DFT results

Formula & Space group & Theory & Result \\
\hline
monoclinic LiCeCl$_{5}$ & C2/c, no. 15 & r²SCAN+rVV10 & hole mass 2° off [101] 5.6 m_0; effective hole mass m$_{h}$ parallel to [10$\bar{1}$] 7.1 m_0; b-axis hole effective mass 10 m_0 \\
AsH$_3$NNaO$_3$ & P6$_3$ & HSE & theoretical direct band gap 5.98 eV; theoretical band gap in the presence of spin-orbit coupling 5.92 eV \\
orthorhombic Sc$_{3}$CoSb$_{2}$ & Pnma, no. 62 & r²SCAN & per-atom electron population of the occupied Sb(5p) states 4.0; antimony 5p band centre (filled states only, Fermi level at zero) -3.54 eV \\
orthorhombic Au$_{5}$Al$_{2}$Bi & Immm, no. 71 & r²SCAN & real part of the dielectric constant at a wavelength of 633 nm -15; imaginary permittivity ε″ at 633 nm 22 \\